First-principles data

compound & symmetry & method & electron effective mass [m0] \\
\hline
TaSr2K3O6 & C2/m, No. 12 & r2SCAN & 0.59 \\
TiNiIrAl & F-43m & r2SCAN & 1.10 \\
YbBaSi4N7 & P63mc, No. 186 & r2SCAN & 9.20 \\
PdFrIO6 & P312, No. 149 & r2SCAN & 2.90 \\
Rb2Cu2HfTe4 & C222 & r²SCAN+rVV10 & 0.55 \\
HfTeSe4 & P2/m & r²SCAN+rVV10 & 0.24 \\
NaFeAs & P4/nmm & r2SCAN & 2.10 \\
C4H3N5O3 & P21/c, No. 14 & r²SCAN+rVV10 & 8.40 \\
VRb4S4 & P42/nmc, No. 137 & r²SCAN+rVV10 & 8.40 \\
TiLaRbSe4 & P21/m, No. 11 & r²SCAN+rVV10 & 2.60 \\
ScSrBS4 & P21/m, No. 11 & r2SCAN & 1.10 \\
CdCeAsO & P4/nmm, No. 129 & r2SCAN & 1.50 \\
Ba9Nb2N12 & P-1, No. 2 & r2SCAN & 5.20 \\
Fe3Br8 & C2/m, No. 12 & r²SCAN+U+rVV10 & 21.00 \\
RuAlBa2O6 & R-3m, No. 166 & r2SCAN & 2.90 \\
Na3Ba2SrAs2P & Amm2 & r²SCAN+rVV10 & 0.44 \\